[LAK] interstitial H in a TiN(001)/m-ZrO2(010)/TiN(001) stack with an excess of 5.5 O per nm², located in the electrode at a distance of 3.3 Å from interface #1, areal concentration 9.2×10¹³ cm⁻² (remark: one site in one model; only metastable here): QTAIM atomic charge of H = -0.44 e
[hybrid DFT (HSE06)] extra H atom at an interstitial site in a stack of monoclinic HfO2(001) between TaN(001) electrodes, located in the electrode at a distance of 3.3 Å from interface #1, areal concentration 7.5×10¹³ cm⁻² (remark: one site in one model; unstable Bader basins): QTAIM atomic charge of H = -0.52 e
[hybrid DFT (HSE06)] H_i in an Ru(0001)/a-HfO2/Ru(0001) stack, located in the electrode at a distance of 3.2 Å from interface #1, areal concentration 10.5×10¹³ cm⁻² (remark: one site in one model; run without spin): QTAIM atomic charge of H = -0.20 e